Computed values

crystal & symmetry & system & method & DOS within ~0.2 eV of E$_F$ [states/eV per atom] & average Fermi velocity [10⁵ m/s] \\
\hline
MgRuAs2 & R3m & on the lattice of MgRuP2 & LDA & 0.723 & 4.130 \\